Crystal & Symmetry & System & Method & Remark & Result \\
\hline
orthorhombic Sr$_2$WO$_5$ & Pnma & (001) surface, atoms: as cut & band alignment in G0W0 (on r²SCAN's bands) & - & G0W0 ionization potential 4.51 eV; E$_{vac}$ − E$_{CBM}$ (G_0W_0) -0.41 eV \\
Ag3Sn2Si3P6 & I-43m & (110) surface & band alignment in G0W0 (on r²SCAN's bands) & a learned potential puts a cut that couldn't be used 0.14 J/m² lower & G0W0 ionization potential 5.49 eV; E$_{vac}$ − E$_{CBM}$ (G_0W_0) 4.97 eV \\
CaGa2S4 & Cccm & (011) surface & band alignment in G0W0 (on r²SCAN's bands) & - & G0W0 ionization potential 7.77 eV; one-shot GW electron affinity at the most stable facet 3.39 eV \\
monoclinic BiWSbO$_6$ & C2 & (001) surface, against: GaAs & band alignment in G0W0 (on r²SCAN's bands) & - & G0W0 ionization potential 7.71 eV; E$_{vac}$ − E$_{CBM}$ (G_0W_0) 4.82 eV; G₀W₀ CBO vs. GaAs -0.65 eV; E$_v$(GaAs) − E$_v$ at the G0W0 level 1.97 eV; G0W0 barrier min(Φ$_e$, Φ$_h$) for injection from GaAs -0.65 eV \\
monoclinic Al$_2$Ge$_2$O$_7$ & C2/c & (11$\bar{1}$) surface & band alignment in G0W0 (on r²SCAN's bands) & - & G0W0 ionization potential 10.34 eV; one-shot GW electron affinity at the most stable facet 3.26 eV \\
orthorhombic CdAlSbS & Pca2$_1$ & (010) surface & band alignment in G0W0 (on r²SCAN's bands) & - & G0W0 ionization potential 5.88 eV; one-shot GW electron affinity at the most stable facet 3.73 eV \\
monoclinic CdAl$_4$As$_4$S & Cm & (11$\bar{4}$) surface & band alignment in G0W0 (on r²SCAN's bands) & - & G0W0 ionization potential 6.46 eV; one-shot GW electron affinity at the most stable facet 3.69 eV \\
orthorhombic Bi$_2$SeS$_2$ & Pnma & (100) surface & band alignment in G0W0 (on r²SCAN's bands) & - & G0W0 ionization potential 6.19 eV; one-shot GW electron affinity at the most stable facet 4.38 eV \\
tetragonal aluminum orthoarsenate (AlAsO$_4$) & I$\bar{4}$ & (100) surface & band alignment in G0W0 (on r²SCAN's bands) & - & G0W0 ionization potential 12.67 eV; E$_{vac}$ − E$_{CBM}$ (G_0W_0) 4.18 eV \\
PbSb2O6-type CaSb2O6 & P-31m & (0001) surface & G0W0 from r²SCAN, with the vacuum from r²SCAN & - & G0W0 ionization potential 7.38 eV; E$_{vac}$ − E$_{CBM}$ (G_0W_0) 1.79 eV \\
orthorhombic CdBeS$_2$ & Pna2$_1$ & (010) surface & band alignment in G0W0 (on r²SCAN's bands) & - & G0W0 ionization potential 7.49 eV; one-shot GW electron affinity at the most stable facet 3.42 eV \\
hexagonal zinc metatitanate & - & (0001) surface & band alignment in G0W0 (on r²SCAN's bands) & - & G0W0 ionization potential 7.66 eV; E$_{vac}$ − E$_{CBM}$ (G_0W_0) 2.62 eV \\
tetragonal CdIn$_2$GeN$_4$ & I$\bar{4}$2m & (110) surface & band alignment in G0W0 (on r²SCAN's bands) & edges about 0.5 eV higher on a face of like energy & G0W0 ionization potential 6.40 eV; one-shot GW electron affinity at the most stable facet 5.32 eV \\
orthorhombic NdTa$_2$O$_6$F & Imma & (110) surface & band alignment in G0W0 (on r²SCAN's bands) & about 0.5 eV more on a face of like energy; 4f levels left out & G0W0 ionization potential 8.59 eV; E$_{vac}$ − E$_{CBM}$ (G_0W_0) 3.40 eV; hole driving force for water oxidation (G0W0, pH 7) 3.34 eV \\
pyroxene-type BiGaO$_3$ & - & (001) surface, against: water & band alignment in G0W0 (on r²SCAN's bands) & - & G0W0 ionization potential 7.57 eV; E$_{vac}$ − E$_{CBM}$ (G_0W_0) 4.10 eV; G0W0 driving force for photocatalytic hydrogen evolution at pH 7 -0.07 eV; hole driving force for water oxidation (G0W0, pH 7) 2.32 eV; G0W0 min(HER margin, OER margin) at pH = 7 -0.07 eV \\
orthorhombic bismuth orthotantalate (BiTaO$_4$) & Pbcn & (010) surface & band alignment in G0W0 (on r²SCAN's bands) & - & G0W0 ionization potential 6.86 eV; E$_{vac}$ − E$_{CBM}$ (G_0W_0) 2.36 eV \\
monoclinic strontium monoaluminate (SrAl$_2$O$_4$) & P2$_1$ & (001) surface, atoms: as cut & band alignment in G0W0 (on r²SCAN's bands) & from the mean of two faces 1.7 eV apart & G0W0 ionization potential 7.14 eV; E$_{vac}$ − E$_{CBM}$ (G_0W_0) -0.25 eV \\
rhombohedral ScIn$_3$S$_6$ & R3 & (11$\bar{2}$0) surface, atoms: as cut & band alignment in G0W0 (on r²SCAN's bands) & - & G0W0 ionization potential 7.57 eV; E$_{vac}$ − E$_{CBM}$ (G_0W_0) 5.10 eV \\
rhombohedral ordered MgSe$_{0.8}$S$_{0.2}$ & R$\bar{3}$m & (10$\bar{1}$10) surface & band alignment in G0W0 (on r²SCAN's bands) & - & G0W0 ionization potential 6.28 eV; one-shot GW electron affinity at the most stable facet 2.66 eV \\
SrTa4O11 & P6322 & (11-20) surface & band alignment in G0W0 (on r²SCAN's bands) & about 1.1 eV less on a face of like energy & G0W0 ionization potential 9.14 eV; one-shot GW electron affinity at the most stable facet 3.67 eV \\
rhombohedral aluminium monoselenide (AlSe) & R$\bar{3}$m & (0001) surface & band alignment in G0W0 (on r²SCAN's bands) & - & G0W0 ionization potential 6.29 eV; E$_{vac}$ − E$_{CBM}$ (G_0W_0) 3.99 eV; G0W0 valence band offset (hole barrier) from GaAs at the most stable surface 0.56 eV; G0W0 barrier min(Φ$_e$, Φ$_h$) for injection from GaAs 0.17 eV; ΔE$_c$ relative to GaAs (G0W0, most stable surface) 0.17 eV \\
tetragonal Ba$_2$HfO$_4$ & I4/mmm & (001) surface & band alignment in G0W0 (on r²SCAN's bands) & - & G0W0 ionization potential 5.09 eV; E$_{vac}$ − E$_{CBM}$ (G_0W_0) -0.24 eV \\
trigonal SrPb$_2$(BO$_3$)$_2$ & P$\bar{3}$ & (0001) surface & band alignment in G0W0 (on r²SCAN's bands) & - & G0W0 ionization potential 6.52 eV; one-shot GW electron affinity at the most stable facet 1.18 eV \\
orthorhombic ordered Cd$_{0.2}$Zn$_{0.8}$Se$_{0.8}$S$_{0.2}$ & Imm2 & (010) surface & band alignment in G0W0 (on r²SCAN's bands) & - & G0W0 ionization potential 6.97 eV; one-shot GW electron affinity at the most stable facet 4.35 eV \\